Calculated properties

A Ga atom (bonded to 4 O; 3.25 Å from the defect) at an O vacancy holding one H (charge -1; as H on metal; the missing O was bonded to 3 Ga; nearest metals Ga at 1.3 Å, Ga at 1.8 Å, Ga at 2.5 Å, Ga at 3.0 Å and Ga at 3.1 Å) in amorphous Ga2O3 was studied in LAK on r²SCAN geometries (remark: such values missed their lab check; a learned potential made the glass; metals trap two of the electrons, and in HSE06 such forms are almost never as stable as charge +1), where its C_Q(⁷¹Ga) equals -6.8 MHz.
Within RPBE//r²SCAN+rVV10, the reaction SiH2Cl2(g) → SiH2Cl* + Cl* (dissociative adsorption; the two halves go to the two atoms of one dimer) at whichever two nearby dimer atoms give the lowest path (bare Si and bare Si) on clean strained Si(001)-(2×1), ε∥ = −1.5% (2.29 nm² supercell) (remark: not checked against measurements) is found to have an E_ads before reaction (negative = bound) of 0.11 eV and a ΔE_rxn from the separated reactants to the product of -1.48 eV.